Computed values

Cl3 Cs2 I3 Ni2 in Cm, no. 8 / GGA-PBE / shortest I–X distance (X in the first shell) 2.752 Å / largest I–ligand distance in the first coordination shell 2.773 Å
Br3 I3 Zr2 in Pm, no. 6 / PBE+D3(BJ) / shortest I–X distance (X in the first shell) 2.885 Å / largest I–ligand distance in the first coordination shell 2.916 Å
NiI2 (nickel iodide) in C2/m, no. 12 / rVV10 / shortest I–X distance (X in the first shell) 2.761 Å / largest I–ligand distance in the first coordination shell 2.772 Å